Computed values

## one Pb atom on suspended single-layer 1T-HfS₂ with a closest-spaced pair of V_S, one per face, adsorption geometry, 46-atom sheet under periodic boundary conditions
HSE06+rVV10 on r²SCAN+rVV10 geometries results
remark: the spin state depends on the k-mesh
energy of the highest occupied state referenced to the atom-side vacuum level: -4.79 eV
bottom empty electronic level, measured from the vacuum level on the side where the atom sits: -4.51 eV

## one Ca atom on free-standing monolayer 1H-MoSe2 with a vacancy of one Mo and three of its Se neighbours (cut from the upper face), where it lands from above, in a periodic sheet of 77 atoms
HSE06+rVV10 on r²SCAN+rVV10 geometries results
energy of the highest occupied state referenced to the atom-side vacuum level: -5.48 eV
bottom empty electronic level, measured from the vacuum level on the side where the atom sits: -4.48 eV

## single Mn atom on suspended pristine single-layer 1H-WSe₂, 2% biaxial tension applied, adsorption geometry, 81-atom sheet under periodic boundary conditions
HSE06+rVV10 on r²SCAN+rVV10 geometries results
remark: the spin state depends on the k-mesh
energy of the highest occupied state referenced to the atom-side vacuum level: -4.02 eV
bottom empty electronic level, measured from the vacuum level on the side where the atom sits: -3.73 eV

## isolated Re atom on substrate-free 1H-MoTe₂ single layer with a through-thickness Te divacancy, one Te atom missing from each face at the same lateral site, adsorption geometry, 61-atom sheet under periodic boundary conditions
HSE06+rVV10 on r²SCAN+rVV10 geometries results
energy of the highest occupied state referenced to the atom-side vacuum level: -5.12 eV
bottom empty electronic level, measured from the vacuum level on the side where the atom sits: -4.12 eV

## Cd single atom on defective free-standing 1H-WS₂ monolayer with a seven-atom vacancy (1 W + its 6 S neighbours), adsorption geometry, 74-atom sheet under periodic boundary conditions
HSE06+rVV10 on r²SCAN+rVV10 geometries results
energy of the highest occupied state referenced to the atom-side vacuum level: -5.98 eV
bottom empty electronic level, measured from the vacuum level on the side where the atom sits: -5.55 eV

## free-standing monolayer 1H-MoS₂ with one Re_Mo substitutional defect and one adsorbed Nb atom, adsorption geometry, 81-atom sheet under periodic boundary conditions
r²SCAN+rVV10 results
energy of the highest occupied state referenced to the atom-side vacuum level: -4.55 eV
bottom empty electronic level, measured from the vacuum level on the side where the atom sits: -4.05 eV

## free-standing monolayer 1H-MoS₂ with one Re_Mo substitutional defect and one adsorbed Zr atom, adsorption geometry, 81-atom sheet under periodic boundary conditions
r²SCAN+rVV10 results
energy of the highest occupied state referenced to the atom-side vacuum level: -4.44 eV
bottom empty electronic level, measured from the vacuum level on the side where the atom sits: -4.02 eV